Calculated properties

orthorhombic CuHg$_2$AlTe$_4$ (Pmn2$_1$, no. 31) by r2SCAN+rVV10 → ΔH$_f$ -0.3 eV atom⁻¹
trigonal Sc$_3$CN (P3m1, no. 156) by DFT (r2SCAN) → ΔH$_f$ -1.2 eV atom⁻¹
tetragonal BeSnSb$_2$ (I$\bar{4}$2d, no. 122) by r2SCAN+rVV10 → ΔH$_f$ 0.0 eV atom⁻¹
tetragonal MgCoGe (P4/nmm, no. 129) by DFT (PBEsol) → ΔH$_f$ -0.3 eV atom⁻¹